- Zr3Si3N8 in R3, neutral Cu interstitial, 28-atom cell: r2SCAN meta-GGA computed widest gap near the Fermi level 2.649 eV, computed gap between filled and empty levels 0.000 eV